r2SCAN shifted to the HSE06 gap predicts that CdCu$_{2}$Cl$_{4}$ (P-42m) has a calculated optical absorption onset relative to E$_{g}$ of 0.03 eV, an absorption threshold for vertical transitions at α = 10 μm⁻¹ of 4.06 eV, a linear absorption coefficient (direct transitions, 589 nm) of 0.00 per μm and an ideal solar conversion efficiency of a 0.5 micron thick PV cell without phonon-assisted absorption of 12.0 %. r2SCAN shifted to the HSE06 gap gives PbEuZr2O6 (Imm2) a calculated optical absorption onset relative to E$_{g}$ of 0.03 eV, an absorption threshold for vertical transitions at α = 10 μm⁻¹ of 2.39 eV, a linear absorption coefficient (direct transitions, 589 nm) of 3.2 per μm and an ideal solar conversion efficiency of a 0.5 micron thick PV cell without phonon-assisted absorption of 23.4 %. r2SCAN+rVV10 shifted to the HSE06 gap predicts that K4Au6S5 (P-62c) has a calculated optical absorption onset relative to E$_{g}$ of 0.55 eV, an absorption threshold for vertical transitions at α = 10 μm⁻¹ of 3.36 eV, a linear absorption coefficient (direct transitions, 589 nm) of 0.00 per μm and an ideal solar conversion efficiency of a 0.5 micron thick PV cell without phonon-assisted absorption of 8.6 %. r2SCAN+rVV10 shifted to the HSE06 gap gives CrPSe$_{3}$S (C2/m) a calculated optical absorption onset relative to E$_{g}$ of 0.44 eV, an absorption threshold for vertical transitions at α = 10 μm⁻¹ of 2.30 eV, a linear absorption coefficient (direct transitions, 589 nm) of 5.6 per μm and an ideal solar conversion efficiency of a 0.5 micron thick PV cell without phonon-assisted absorption of 20.4 %. r2SCAN shifted to the HSE06 gap + SOC gives Cs2ZrBi2 (Ibam) a calculated optical absorption onset relative to E$_{g}$ of 0.08 eV, an absorption threshold for vertical transitions at α = 10 μm⁻¹ of 0.88 eV, a linear absorption coefficient (direct transitions, 589 nm) of 15 per μm and an ideal solar conversion efficiency of a 0.5 micron thick PV cell without phonon-assisted absorption of 16.2 %. r2SCAN+rVV10 shifted to the HSE06 gap predicts that cadmium tin phosphide chalcopyrite has a calculated optical absorption onset relative to E$_{g}$ of 0.12 eV, an absorption threshold for vertical transitions at α = 10 μm⁻¹ of 2.33 eV, a linear absorption coefficient (direct transitions, 589 nm) of 6.5 per μm and an ideal solar conversion efficiency of a 0.5 micron thick PV cell without phonon-assisted absorption of 29.4 %. r2SCAN shifted to the HSE06 gap gives CrAsTe (Pca2$_{1}$) a calculated optical absorption onset relative to E$_{g}$ of 0.44 eV, an absorption threshold for vertical transitions at α = 10 μm⁻¹ of 1.71 eV, a linear absorption coefficient (direct transitions, 589 nm) of 27 per μm and an ideal solar conversion efficiency of a 0.5 micron thick PV cell without phonon-assisted absorption of 20.4 %. r2SCAN shifted to the HSE06 gap predicts that VRaS$_{3}$ (Cmc2$_{1}$) has a calculated optical absorption onset relative to E$_{g}$ of 0.05 eV, an absorption threshold for vertical transitions at α = 10 μm⁻¹ of 2.20 eV, a linear absorption coefficient (direct transitions, 589 nm) of 5.1 per μm and an ideal solar conversion efficiency of a 0.5 micron thick PV cell without phonon-assisted absorption of 22.1 %.